* La6Co3Ga (space group P2_1/m): r²SCAN number of electrons in occupied 4s states per Ga atom 1.3, occupied Ga 4s band center relative to the Fermi level -5.72 eV, number of electrons in occupied 4p states per Ga atom 2.1, occupied Ga 4p band center relative to the Fermi level -1.06 eV
* YCuS2 (space group P2_1/c): r²SCAN number of electrons in occupied 4d states per Y atom 1.8, number of electrons in occupied 3d states per Cu atom 9.7, barycentre of the filled part of the Cu 3d band referenced to the valence band edge E_v -2.12 eV, number of electrons in occupied 3p states per S atom 4.8, barycentre of the filled part of the S 3p band referenced to the valence band edge E_v -3.38 eV
* C14H12O3 (space group P-1): r²SCAN+rVV10 number of electrons in occupied 2p states per C atom 2.8, barycentre of the filled part of the C 2p band referenced to the valence band edge E_v -4.71 eV, number of electrons in occupied 1s states per H atom 0.7, barycentre of the filled part of the H 1s band referenced to the valence band edge E_v -5.52 eV, number of electrons in occupied 2p states per O atom 4.6, barycentre of the filled part of the O 2p band referenced to the valence band edge E_v -4.34 eV
* Y12SnSi4S28 (space group P1): r²SCAN number of electrons in occupied 4d states per Y atom 1.7, number of electrons in occupied 5s states per Sn atom 1.1, barycentre of the filled part of the Sn 5s band referenced to the valence band edge E_v -8.54 eV, number of electrons in occupied 5p states per Sn atom 2.0, number of electrons in occupied 3p states per Si atom 2.2, number of electrons in occupied 3p states per S atom 4.7
* La3Mg3Pt2Cu (space group P-62m): r²SCAN number of electrons in occupied 3d states per Cu atom 9.8, occupied Cu 3d band center relative to the Fermi level -3.08 eV
* K3Na2InO4 (space group P2_1/c): r²SCAN number of electrons in occupied 3p states per K atom 6.0, barycentre of the filled part of the K 3p band referenced to the valence band edge E_v -12.72 eV, number of electrons in occupied 5s states per In atom 0.8, barycentre of the filled part of the In 5s band referenced to the valence band edge E_v -5.38 eV, number of electrons in occupied 5p states per In atom 0.9, barycentre of the filled part of the In 5p band referenced to the valence band edge E_v -1.61 eV
* K3CmF8 (space group I4/mmm): r²SCAN number of electrons in occupied 2p states per F atom 5.5, barycentre of the filled part of the F 2p band referenced to the valence band edge E_v -1.62 eV
* La5Au2C2 (space group Pbam): r²SCAN number of electrons in occupied 5d states per La atom 2.1, occupied La 5d band center relative to the Fermi level -1.81 eV, number of electrons in occupied 4f states per La atom 0.2, occupied La 4f band center relative to the Fermi level -1.77 eV, number of electrons in occupied 5d states per Au atom 9.5, occupied Au 5d band center relative to the Fermi level -4.78 eV
* La2Au3Al4Si2 (space group Cmmm): r²SCAN number of electrons in occupied 3p states per Al atom 2.2, occupied Al 3p band center relative to the Fermi level -3.56 eV, number of electrons in occupied 3p states per Si atom 2.9, occupied Si 3p band center relative to the Fermi level -3.06 eV
* NaMoSbO5 (space group P2_1/c): r²SCAN number of electrons in occupied 4d states per Mo atom 3.4, barycentre of the filled part of the Mo 4d band referenced to the valence band edge E_v -4.15 eV, number of electrons in occupied 5s states per Sb atom 1.5, barycentre of the filled part of the Sb 5s band referenced to the valence band edge E_v -5.45 eV, number of electrons in occupied 5p states per Sb atom 1.5, barycentre of the filled part of the Sb 5p band referenced to the valence band edge E_v -3.22 eV
* La4Bi2AsSe (space group P2/m): r²SCAN+rVV10 number of electrons in occupied 5d states per La atom 2.0, number of electrons in occupied 4f states per La atom 0.2, occupied La 4f band center relative to the Fermi level -1.89 eV, number of electrons in occupied 6s states per Bi atom 1.6, occupied Bi 6s band center relative to the Fermi level -10.64 eV, number of electrons in occupied 6p states per Bi atom 3.7
* CuAuSb3 (space group P-6c2): r²SCAN number of electrons in occupied 5p states per Sb atom 3.3, occupied Sb 5p band center relative to the Fermi level -3.35 eV
* Zr5Si3B (space group P6_3/mcm): r²SCAN number of electrons in occupied 4d states per Zr atom 3.1, occupied Zr 4d band center relative to the Fermi level -2.00 eV, number of electrons in occupied 3p states per Si atom 3.0, occupied Si 3p band center relative to the Fermi level -2.54 eV, number of electrons in occupied 2p states per B atom 2.3, occupied B 2p band center relative to the Fermi level -2.17 eV
* Ni2ZrTe3 (space group P2_1/m): r²SCAN+rVV10 number of electrons in occupied 3d states per Ni atom 8.9, occupied Ni 3d band center relative to the Fermi level -1.88 eV, number of electrons in occupied 4d states per Zr atom 3.1, occupied Zr 4d band center relative to the Fermi level -2.60 eV, number of electrons in occupied 5s states per Te atom 1.8, occupied Te 5s band center relative to the Fermi level -11.54 eV
* (NO2)OsF6 (space group Cmmm): r²SCAN+rVV10 number of electrons in occupied 2p states per F atom 5.5, barycentre of the filled part of the F 2p band referenced to the valence band edge E_v -3.93 eV
* Ca2LaPtO6 (space group P2_1/c): r²SCAN number of electrons in occupied 2p states per O atom 5.0, occupied O 2p band center relative to the Fermi level -2.54 eV
* LaWN3 (space group R3c): r²SCAN number of electrons in occupied 2p states per N atom 4.0, barycentre of the filled part of the N 2p band referenced to the valence band edge E_v -2.81 eV
* Am2(CN2)3 (space group C2/m): r²SCAN number of electrons in occupied 2p states per N atom 3.8, occupied N 2p band center relative to the Fermi level -4.38 eV
* KAg5F6 (space group C2/m): r²SCAN number of electrons in occupied 3p states per K atom 6.0, barycentre of the filled part of the K 3p band referenced to the valence band edge E_v -11.80 eV, number of electrons in occupied 4d states per Ag atom 9.9, barycentre of the filled part of the Ag 4d band referenced to the valence band edge E_v -1.45 eV, number of electrons in occupied 2p states per F atom 5.7, barycentre of the filled part of the F 2p band referenced to the valence band edge E_v -3.84 eV
* CrCoH (space group Pmma): r²SCAN number of electrons in occupied 3d states per Cr atom 5.2, occupied Cr 3d band center relative to the Fermi level -2.45 eV, number of electrons in occupied 3d states per Co atom 7.8, occupied Co 3d band center relative to the Fermi level -2.34 eV, number of electrons in occupied 1s states per H atom 1.2, occupied H 1s band center relative to the Fermi level -8.06 eV
* C14H16Ag2F6N6O8S2 (space group C2/m): r²SCAN+rVV10 number of electrons in occupied 2p states per N atom 3.2, barycentre of the filled part of the N 2p band referenced to the valence band edge E_v -5.21 eV, number of electrons in occupied 1s states per H atom 0.5, barycentre of the filled part of the H 1s band referenced to the valence band edge E_v -7.04 eV, number of electrons in occupied 3p states per S atom 1.4, barycentre of the filled part of the S 3p band referenced to the valence band edge E_v -7.60 eV
* Sr2MnZrO6 (space group Fm-3m): r²SCAN+U number of electrons in occupied 3d states per Mn atom 4.7, barycentre of the filled part of the Mn 3d band referenced to the valence band edge E_v -3.91 eV, number of electrons in occupied 4d states per Zr atom 1.9, barycentre of the filled part of the Zr 4d band referenced to the valence band edge E_v -3.27 eV, number of electrons in occupied 2p states per O atom 5.1, barycentre of the filled part of the O 2p band referenced to the valence band edge E_v -2.21 eV
* Fe2GaO4 (space group C2/c): r²SCAN+U number of electrons in occupied 2p states per O atom 5.1, barycentre of the filled part of the O 2p band referenced to the valence band edge E_v -4.55 eV
* Y2NiP (space group Amm2): r²SCAN number of electrons in occupied 4d states per Y atom 2.1, occupied Y 4d band center relative to the Fermi level -2.44 eV, number of electrons in occupied 3d states per Ni atom 8.9, occupied Ni 3d band center relative to the Fermi level -1.97 eV, number of electrons in occupied 3p states per P atom 4.0, occupied P 3p band center relative to the Fermi level -3.81 eV